Simulation summary

tetragonal Ga2Te5 [I4/m]; AM05; hole mass (harmonic mean over directions): 0.303 m_e
orthorhombic Au2CdSiS4 [Pmn2_1]; r2SCAN meta-GGA (remark: doubtful); hole mass (harmonic mean over directions): 0.702 m_e
BaIn2O4 [P21/m]; revTPSS; hole mass (harmonic mean over directions): 1.435 m_e
monoclinic C2F3N [P2_1/c], at 1.5 GPa; HISS+SOC (remark: doubtful); hole mass (harmonic mean over directions): 5.964 m_e
monoclinic Cs3PSeS2 [Cc]; PBEsol+D3 (remark: doubtful); hole mass (harmonic mean over directions): 2.302 m_e
eriochalcite (H4CuO2Cl2); LDA+U (remark: doubtful); hole mass (harmonic mean over directions): 1.148 m_e
monoclinic Al8PAs3Sb4 [C2], ε_[010] = -1.5%, uniaxial; r2SCAN meta-GGA; hole mass (harmonic mean over directions): 0.260 m_e; energy relative to the unstrained cell: 1.261 meV/atom; uniaxial stress, positive in tension: -1.023 GPa
monoclinic RbAlP [C2/m], +1.6% axial strain along [010] at fixed cross-section; r2SCAN meta-GGA; hole mass (harmonic mean over directions): 0.473 m_e; energy relative to the unstrained cell: 1.510 meV/atom; uniaxial stress, positive in tension: 1.171 GPa
post-aragonite CaCO3, at 2 GPa; AM05 (remark: doubtful); hole mass (harmonic mean over directions): 1.377 m_e
Li3SbO4 [C2/m]; r2SCAN meta-GGA (remark: doubtful); hole mass (harmonic mean over directions): 2.165 m_e
trigonal Hf2ZrS4Se2 [P-3m1]; MGGAC; hole mass (harmonic mean over directions): 0.316 m_e
orthorhombic YBO2Se [Cmc2_1], +2.4% axial strain along [010] at fixed cross-section; DFT (PBEsol) (remark: doubtful); hole mass (harmonic mean over directions): 0.666 m_e
orthorhombic MgCu2SiSe4 [Pmn2_1]; DFT (PBEsol); hole mass (harmonic mean over directions): 0.379 m_e
monoclinic PbHfSiO5 [C2/c], +0.75% equibiaxial strain in (100); DFT (PBEsol); hole mass (harmonic mean over directions): 1.282 m_e; energy relative to the unstrained cell: 1.223 meV/atom; mean in-plane stress, positive in tension: 2.225 GPa
SnGeSTe [Pm]; TM; hole mass (harmonic mean over directions): 0.280 m_e
NaLiSn4Cl10 [I422]; r2SCAN meta-GGA (remark: doubtful); hole mass (harmonic mean over directions): 1.150 m_e